Computed values

Si2SeS3 (space group F222) was studied in r²SCANh, where its E_f equals -0.67 eV atom⁻¹.
tetragonal ZrCoGeO (space group P4/nmm) was studied in DFT-r2SCAN, where its E_f equals -1.49 eV atom⁻¹.
monoclinic LuWO₄Cl (space group C2/m) was studied in DFT-PBE, where its E_f equals -2.57 eV atom⁻¹.
monoclinic Li₇Si₂O₆(AsO₄) (space group C2) was studied in DFT-r2SCAN, where its E_f equals -2.44 eV atom⁻¹.